Simulation summary

formula & space group & system & method & remark & mean electron effective mass [m_e] & expt. \\
\hline
LiSrHfBiO6 & F-43m & - & optB88-vdW & - & 0.36 & - \\
NaLiTa2O6 & R3 & - & DFT (PBE) & - & 0.91 & - \\
W2Se3Te & P-6m2 & P3m1 atomic arrangement with 15% mixed pairs & PBE+D3(BJ) & doubtful & 0.56 & - \\
GeSi2N4 & Pm & uniaxial strain ∥ [100]: +1% & GFN1-xTB (tight binding) & doubtful & 1.26 & - \\
bismuth telluride & Pnma & - & RPBE & - & 0.20 & Bi2Te3 (tetradymite, R-3m): electron mass 0.58 m_e (density-of-states) \\
brannerite-type cadmium metavanadate & C2/m & +2% equibiaxial strain in (010) & DFT (PBEsol) & doubtful & 1.68 & - \\
HgTe & P3221 & -1% biaxial strain in the (0001) plane & r2SCAN meta-GGA & doubtful & 0.44 & unstrained HgTe (zincblende, F-43m): electron mass 0.031 m_e \\
Sn3GeO8 & P2/m & - & r²SCAN+D3(BJ) & - & 0.30 & - \\
Mo4SeTe7 & P3m1 & uniaxial strain ∥ [1-100]: +1% & DFT-LDA & doubtful: the gap is so narrow that the bands may be inverted & 0.78 & - \\
Ga2BAs3 & Imm2 & - & DFT (PBE) & - & 0.25 & - \\
HfSn2SiO8 & Cmm2 & uniaxial strain ∥ [010]: -2.25% & r²SCAN+rVV10 & - & 0.34 & - \\
YAlN2 & R-3m & - & RPBE & - & 0.34 & - \\
triclinic CaGe2O5 & - & uniaxial ε_[010] = +3%, ε_⊥ = 0 & DFT (PBE) & - & 0.33 & - \\
In2GaAlO6 & Cm & -2.4% equibiaxial strain in (100) & r2SCAN meta-GGA & - & 0.27 & - \\
Pb2SnTi3O9 & P-3m1 & - & r²SCAN+rVV10 & doubtful & 0.70 & - \\
Mo2S3Te & Imm2 & uniaxial strain ∥ [100]: -0.8% & DFT-LDA & doubtful: the gap is so narrow that the bands may be inverted & 0.64 & - \\
WMoSe4 & - & 2D form, +1% equibiaxial in-plane strain & DFT (PBE) & - & 0.42 & - \\
In3GaP4 & R3m & -1.6% equibiaxial strain in (0001) & LAK & - & 0.15 & - \\
TiSiO4 & Cmmm & - & DFT-LDA & - & 0.81 & - \\
HfSi7C8 & P3m1 & - & GFN1-xTB (tight binding) & - & 4.97 & - \\
demicheleite-(Br) (bismuth sulfobromide) & - & - & r²SCAN+rVV10 & - & 0.41 & - \\
MgZnSe2 & R3m & - & revPBE & - & 0.14 & - \\
bismuth(III) sulfide & - & 2D form, +1% equibiaxial in-plane strain & PBEsol+D3(BJ) & - & 0.30 & - \\
YTaO4 & P-4m2 & - & vdW-DF & doubtful & 0.73 & - \\
Mg2Hg4S5Se & P3m1 & - & DFT (PBE) & doubtful: the gap is so narrow that the bands may be inverted & 0.05 & - \\
hexagonal tungsten(VI) oxide & P6/mmm & +4.5% shear, axes [11-20] and [1-100] & DFT (PBE) & - & 0.25 & unstrained WO3 (P21/c): electron mass 0.9 m_e (298 K, approximate value) \\
10H-silicon carbide & P3m1 & uniaxial strain ∥ [1-100]: +1% & DFT (PBE) & - & 0.49 & unstrained SiC (phase not stated): electron mass 0.6 m_e \\
Ga4PAs3 & P3m1 & - & DFT (PBE) & - & 0.04 & GaP0.25As0.75 (alloy, F-43m): electron mass 0.15 m_e (5.7e+18 carriers per cm³, 300 K, n-type, reflectivity and Faraday rotation) \\
Mg2YTaO6 & P4/mmm & - & r2SCAN meta-GGA & - & 0.31 & - \\
YAgSe2 & P212121 & - & r2SCAN meta-GGA & - & 0.75 & - \\
InGaSSe & Pm & +0.75% uniaxial strain along [100] & DFT-LDA & - & 0.09 & - \\
CdZnS2 & P3m1 & +2.4% equibiaxial strain in (10-10), other strain components zero & r2SCAN meta-GGA & - & 0.17 & - \\